| Compound | System | Theory | Remark | d_min(Ce–N), q = -2 [Å] | Cerium displacement from the lattice site in the -2 charge state [Å] |
|---|---|---|---|---|---|
| alpha-silicon nitride | substitutional Ce on the Si site (CeSi), Wyckoff position 6c, coordinated by 4 N at an average distance of 1.74 Å | HSE | this charge state isn't settled | 2.38 | 2.25 |